crystal & space group & functional & result \\
\hline
Cu$_2$O$_6$PbTe & P1 & r2SCAN & d$_{NN}$(Cu–O) 1.90 Å; d$_{NN}$(Te–O) 1.91 Å; d$_{NN}$(Pb–O) 2.33 Å \\
Sr2PtSn & P21/m & r2SCAN & R(450 nm) 34 %; R(550 nm) 39 %; R(633 nm) 48 %; R(650 nm) 49 % \\
CaCu4Ga8 & I4/mmm & r2SCAN & E$_{form}$ -0.18 eV per atom \\
FLuS & R$\bar{3}$m & HSE06 & calculated direct band gap 4.32 eV; calculated band-gap energy (incl. SOC) 3.32 eV \\
Cs2TlIrF6 & Fm-3m & HSE06 & calculated direct band gap 4.22 eV; calculated band-gap energy (incl. SOC) 3.61 eV; calculated direct band gap with SOC 3.64 eV \\
GaLa$_8$Sb$_5$ & I$\bar{4}$ & r2SCAN+rVV10 & average volume of lanthanum atoms by Bader partitioning 25.8 Å³; average volume of gallium atoms by Bader partitioning 35.9 Å³; average volume of antimony atoms by Bader partitioning 41.3 Å³ \\
GePdTi & P$\bar{6}$2m & r2SCAN & ε″ (interband, 3 eV) 13; ε″ (interband, 5 eV) 8.7 \\
Y2Ni5Zn5 & Pmmm & r2SCAN & real part of the dielectric constant at a wavelength of 633 nm -6.5; imaginary part of the dielectric constant at a wavelength of 633 nm 17 \\
Ca$_2$Ir$_3$RhSi$_4$ & P$\bar{4}$m2 & r2SCAN & mean atomic volume 16.7 Å³ per atom \\
AuMg$_4$Rh & C2/m & r2SCAN & E$_{form}$ -0.43 eV per atom \\
FeNbTe$_3$ & P2$_1$/m & r2SCAN+rVV10 & ratio of bulk modulus to shear modulus 1.34; longitudinal sound velocity v$_L$ 2.90 km/s; v$_t$ 1.77 km/s; average sound speed v$_{avg}$ 1.96 km/s; T$_D$ 195 K; κ$_{min}$ 0.40 W m⁻¹ K⁻¹ \\
BaF$_8$Sr$_2$ & Immm & r2SCAN & d ln M/d ln V 0.04; modulus of hydrostatic compression 64.1 GPa \\